When cyclo[C(CHCH)CHCHCHCH] adsorbed on Ir(111) is calculated with rev-vdW-DF2, the nearest-neighbour C_ads–Ir_surf distance is 2.02 Å and the r_max(C–C), adsorbate-internal bonds is 1.49 Å.